formula, space group, case, theory, remark, calculated VBM–CBM gap [eV]
TiV2O5, Cc, -, r2SCAN+U, -, 1.22
Co2TiIn, "Fm-3m, #225", -, DFT-PBEsol, -, 0.00
Er2Al3N5, Pmn21, -, DFT-r2SCAN, 4f levels left out, 1.32
BiPtTiO6, "P-3, #147", -, r2SCAN+rVV10, -, 0.73
Pt2CrTiO6, "Pm, #6", -, r2SCAN+U, -, 0.00
SrNdCrRuO6, "P2_1, #4", -, DFT-HSE06, 4f levels left out, 1.97
FeIn2Te4, P-3m1, -, r2SCAN+rVV10, -, 0.17
Ta4Pt5Ge5, "P2_12_12_1, #19", -, DFT-HSE06, -, 0.00
La2FeS4, "P2/c, #13", -, r2SCAN+rVV10, -, 0.28
MoTlAsS, "R3m, #160", -, r2SCAN+rVV10, -, 0.00
Lu3MgZrN5, "Cm, #8", -, DFT-HSE06, -, 1.29
BiMn3O6, P-1, -, DFT-r2SCAN, -, 0.29
SrB2O3(OH)2, "P2_1, #4", -, r2SCAN+rVV10, -, 5.99
NiIrO4, "P-42_1m, #113", -, r2SCAN+U, -, 0.00
BaMo2N4, "Cmc2_1, #36", no spin, DFT-r2SCAN, -, 0.00
MgV2Se4, "Pmc2_1, #26", -, r2SCAN+rVV10, -, 0.09